## amorphous GaZnO_x (Ga/Zn = 1/2), O atom (bonded to 2 Ga and 1 Zn; to 2 Ga and 2 Zn without the defect; 2.55 Å from the defect) at interstitial H (charge +1; as a hydroxyl; nearest metals Ga at 2.5 Å, Zn at 2.6 Å, Zn at 2.7 Å, Ga at 2.8 Å and Zn at 3.0 Å)
r2SCAN meta-GGA results
remark: not checked against measurements; a learned potential made the glass; includes a lasting rearrangement of the glass; without the cell's charged background, about 0.2 eV higher per unit of positive charge; with the core hole its sign may differ
initial-state O 1s binding energy relative to the average for oxygen in the defect-free film: -0.07 eV
initial-state O 1s core-level binding energy shift relative to the same atom in the defect-free structure: -0.14 eV

## amorphous phase of In-Ga-Zn-O with 1:2:1 cation stoichiometry, O atom (bonded to 1 In and 3 Ga; 3.86 Å from the defect) at interstitial H (charge -1; as a hydroxyl; nearest metals Ga at 2.5 Å, Ga at 2.5 Å, Ga at 2.8 Å, In at 2.8 Å and In at 3.0 Å)
r2SCAN meta-GGA results
remark: not checked against measurements; a learned potential made the glass; it may ionize in a larger cell; metals trap two of the electrons, and in HSE06 such forms are almost never as stable as charge +1; includes a lasting rearrangement of the glass; without the cell's charged background, about 0.2 eV higher per unit of positive charge; with the core hole its sign may differ
initial-state O 1s binding energy relative to the average for oxygen in the defect-free film: 0.38 eV
initial-state O 1s core-level binding energy shift relative to the same atom in the defect-free structure: -0.03 eV